Q: What does DFT (r2SCAN) give for TaWTcC₂N (space group Pmm2)?
A: The bulk modulus is 382 GPa.

Task: estimate the DFT (r2SCAN) result for HfReSi (space group P6̄2m).
Answer: energy of formation -0.84 eV/atom

Q: What does DFT (r2SCAN) give for Lu₂O₂(CN₂) (space group P3̄m1)?
A: The net moment is 0.00 μB/atom.

Q: What does DFT (r2SCAN) give for Si₃₉C₄₁ (space group Pm)?
A: The bulk modulus is 230 GPa.

Task: estimate the DFT (r2SCAN) result for GaB₄As₅ (space group I4̄).
Answer: density 5.32 g/cm³, energy above competing phases 110 meV/atom and cohesive energy 4.27 eV/atom

Q: What does DFT (r2SCAN) give for ScSbO₄ (space group I4₁md)?
A: The volume is 11.8 Å³/atom.

Q: What does G0W0@r2SCAN (with r2SCAN's spin-orbit coupling added) give for LiGeO₂F (space group P2₁/m)?
A: The theoretical least direct gap by G0W0 with spin-orbit coupling is 5.39 eV and the theoretical excess of the least direct gap over the band gap by G0W0 with spin-orbit coupling is 0.00 eV.

Q: What does DFT (r2SCAN) give for Be₄ThN₄ (space group I422)?
A: The energy of formation is -1.07 eV/atom.